orthorhombic Pt2PdB(110) surface (Cmcm), 9.7-Å-thick slab
functional: HSE06 hybrid DFT
calculated VBM–CBM gap: 0.0 eV

tetragonal CaIn6Sn (P4/mmm)
functional: HSE06 hybrid DFT
remark: doubtful
average DOS within approximately ±0.4 eV of the Fermi level: 0.372 states/eV per atom

orthorhombic NbTi5Si6 (Immm), neutral vacant Si site (Va_Si) (site 1 of 3), 24-atom cell, μi = μi(pure element)
functional: MACE-MPA-0 (machine-learned potential)
defect formation energy: 1.8 eV

monoclinic NaCu3ZrTeSeS2 (Cm)
functional: DFT-LDA
ΔHf: -0.7 eV per atom

SrRhGa6 (P4/mmm), neutral Ga vacancy (5-fold site), 32-atom cell, from the pure elements
functional: GGA-PBEsol
defect formation energy: 1.2 eV

SrCa2NSb (P4/mmm)
functional: r2SCAN meta-GGA
calculated VBM–CBM gap: 0.6 eV

hexagonal Sc3RuGa2Al3(10-10) surface (P-62m), 17.2-Å-thick slab
functional: r2SCAN meta-GGA
workfunction: 3.6 eV

ZrNiCuSi2 (I-4m2), (100) surface, 5.6 Å film
functional: HSE06 hybrid DFT
remark: doubtful: it includes the strain energy of another functional's geometry
surface energy per unit area: 2.3 J m-2

Bi5Se8 (F-43m)
functional: PET-OMat-S (machine-learned potential)
softest optical mode frequency at q = 0 (negative if unstable): 35.05 cm^-1

orthorhombic TiWPt2Al4 (Pmm2), Pb on the Al site (Pb_Al) (site 2 of 4), substitution level 1/16
functional: r2SCAN meta-GGA
unit-cell edge length a: 3.897 angstrom
unit-cell edge length b: 4.044 angstrom
c: 7.862 angstrom
⟨d⟩ from the doped site to its 12 NNs: 2.873 angstrom
relative variation of the volume per atom: 2.206 %

monoclinic Ba2Cd2As3 (C2/m), neutral vacant As site (Va_As) (8-fold site), 42-atom cell, μi = μi(pure element)
functional: PET-OMat-S (machine-learned potential)
defect formation energy: 1.2 eV

tetragonal Sc4RhGa3(110) surface (P4/mmm), 11.6-Å-thick slab
functional: r2SCAN meta-GGA
workfunction: 4.0 eV

orthorhombic Ca2Zn3Ge(110) surface (Pmc2_1), 7.6-Å-thick slab
functional: GGA-PBEsol
workfunction: 4.3 eV

trigonal HfTi2C2N(11-20) surface (P3m1), 9.3-Å-thick slab
functional: HSE06 hybrid DFT
calculated VBM–CBM gap: 0.0 eV

orthorhombic CaLaNiCu (Amm2)
functional: HSEsol
average DOS within approximately ±0.2 eV of the Fermi level: 0.624 states/eV per atom
⟨vF⟩: 4.235 10⁵ m/s

orthorhombic KCN(001) surface (Pmmn), 10.5-Å-thick slab
functional: HSE06 hybrid DFT
electron affinity (EA): 1.0 eV

tetragonal Nb4SiBi2(100) surface (I4/mcm), 10.5-Å-thick slab
functional: GGA-PBEsol
workfunction: 4.3 eV

FeZnSn2O6 (R3), Co substituting for Fe, 1 in 4
functional: DFT-LDA
average DOS within approximately ±0.4 eV of the Fermi level: 0.400 states/eV per atom
spin polarisation in the vicinity of the Fermi level: -96.65 %
total spin magnetic moment of the cell: 15.27 μ_B
max. atomic spin moment ms: 3.678 μ_B

MnTeMoO6, atomically thin sheet
functional: GGA-PBEsol
electron affinity (EA): 4.9 eV

rhombohedral InAu3Sn3(10-11) surface (R-3), 13.1-Å-thick slab
functional: GGA-PBEsol
workfunction: 4.3 eV

cubic La2CrGa6(110) surface (Fm-3m), 9.4-Å-thick slab
functional: r2SCAN meta-GGA
remark: not the ground state
average DOS within approximately ±0.2 eV of the Fermi level: 0.450 states/eV per atom
spin polarisation in the vicinity of the Fermi level: 2.29 %
max. atomic spin moment ms: 3.755 μ_B

orthorhombic TaW3S6Se2 (Pmm2), As on the Se site (As_Se), substitution level 1/4
functional: PET-OMat-S (machine-learned potential)
remark: doubtful: it includes the strain energy of another functional's geometry
substitutional energy: 1.6 eV

MnAg3S4 (I-42m), (100) surface, 14.0 Å film
functional: GGA-PBEsol
surface energy per unit area: 0.4 J m-2

hexagonal ZrCu3(0001) surface (P6_3/mmc), 8.4-Å-thick slab
functional: GGA-PBEsol
workfunction: 4.3 eV